| formula | space group | case | method | remark | fraction of the ballistic conductance carried by surface states (more than 75% of their weight within 5 Å of the surface) [%] |
|---|---|---|---|---|---|
| Ir | Fm-3m | free-standing (110) nanofilm (thickness 3.95 nm), decomposed using atomic-sphere projections, conduction along [1-10] at 300 K, film of 29 atomic planes | r2SCAN | a lower magnetic state may have been missed | 4 |